Calculated properties

We ran rev-vdW-DF2 on trigonal Mo3WSe3Te5 (P3m1) (strained +2.25% in shear between [1-100] and [0001]) and found that its direction-averaged hole mass mh (harmonic mean) is 2.606 m_0, its strain energy is 0.694 meV atom⁻¹ and its σ_shear is 0.417 GPa.
When cubic SnTiBa2O6 (Fm-3m) is calculated with LAK (remark: doubtful), the direction-averaged hole mass mh (harmonic mean) is 1.191 m_0.
We ran rev-vdW-DF2 on monoclinic W4S3Se4Te (Cm) (+1.6% strain along [010], no Poisson relaxation) and found that its direction-averaged hole mass mh (harmonic mean) is 0.886 m_0, its strain energy is 2.964 meV atom⁻¹ and its uniaxial stress (tension positive) is 2.989 GPa.
When monoclinic AlTlPAs (Cc) is calculated with GGA-PBEsol, the direction-averaged hole mass mh (harmonic mean) is 0.087 m_0.
When monoclinic Zn5HgTe6 (Cm) is calculated with LDA, the direction-averaged hole mass mh (harmonic mean) is 0.164 m_0.
When rhombohedral Al2GaInO6 (R3) ([11-20] axis strained uniaxially by -1.5%) is calculated with GGA-PBE (remark: doubtful), the direction-averaged hole mass mh (harmonic mean) is 1.624 m_0.
When orthorhombic HfZrSr2O6 (Amm2) (external pressure of 4 GPa) is calculated with AM05 (remark: doubtful), the direction-averaged hole mass mh (harmonic mean) is 1.256 m_0.
When monoclinic Al3GaMg2O8 (C2/m) is calculated with GGA-PBE (remark: doubtful), the direction-averaged hole mass mh (harmonic mean) is 1.099 m_0.
We ran GGA-PBE on tetragonal yttrium orthoniobate (YNbO4) (I4_1md) and found that its direction-averaged hole mass mh (harmonic mean) is 2.048 m_0.
When rhombohedral Pb5S2SeTe2 (R3m) is calculated with rSCAN, the direction-averaged hole mass mh (harmonic mean) is 1.032 m_0.
When rhombohedral potassium metaniobate (+2% equibiaxial strain in (0001)) is calculated with GGA-PBE (remark: doubtful), the direction-averaged hole mass mh (harmonic mean) is 1.774 m_0.
We ran LDA on trigonal Ti2Si3C5 (P3m1) and found that its direction-averaged hole mass mh (harmonic mean) is 0.801 m_0.
When In5Al2N7 (C2) is calculated with rev-vdW-DF2 (remark: doubtful), the direction-averaged hole mass mh (harmonic mean) is 0.230 m_0.
We ran GGA-PBEsol on orthorhombic AlInZnO4 (Imma) ([010] axis strained uniaxially by -1.5%) (remark: doubtful) and found that its direction-averaged hole mass mh (harmonic mean) is 1.359 m_0.
We ran GGA-PBE on rhombohedral SnBi2ZnO6 (R3) and found that its direction-averaged hole mass mh (harmonic mean) is 2.340 m_0.
When monoclinic ScLaBr4Cl2 (Pm) ([001] axis strained uniaxially by +0.75%) is calculated with LDA (remark: doubtful), the direction-averaged hole mass mh (harmonic mean) is 2.370 m_0.
We ran r²SCAN on orthorhombic TiSi3O8 (Fmm2) and found that its direction-averaged hole mass mh (harmonic mean) is 1.613 m_0.
When RbAgO (I4/mmm) (-1.5% biaxial strain in the (001) plane, other dimensions held) is calculated with GGA-PBEsol (remark: doubtful), the direction-averaged hole mass mh (harmonic mean) is 3.381 m_0.
We ran optB88-vdW on rhombohedral ordered Si0.5Ge0.5 (R3m) and found that its direction-averaged hole mass mh (harmonic mean) is 0.153 m_0.
When a two-dimensional structure of plumbous chloride (PbCl2) (constrained to the PbBr2 lattice) is calculated with GGA-PBEsol, the direction-averaged hole mass mh (harmonic mean) is 1.634 m_0.
We ran SCAN on tetragonal Pb3SnO4 (I4mm) (+2.4% equibiaxial strain in (001)) and found that its direction-averaged hole mass mh (harmonic mean) is 2.733 m_0.
We ran r2SCAN+rVV10 on orthorhombic ordered W0.25Mo0.75S2 (Imm2) (+3% equibiaxial strain in (010)) and found that its direction-averaged hole mass mh (harmonic mean) is 0.571 m_0.
We ran GGA-PBEsol on tetragonal K2Ge2Cl3Br3 (P-4m2) (remark: doubtful: the gap is so narrow that the bands may be inverted) and found that its direction-averaged hole mass mh (harmonic mean) is 0.029 m_0.
We ran GGA-PBE on a two-dimensional structure of W3S5Se (+2.25% uniaxial strain along the shortest lattice vector, other dimensions fixed) and found that its direction-averaged hole mass mh (harmonic mean) is 1.952 m_0.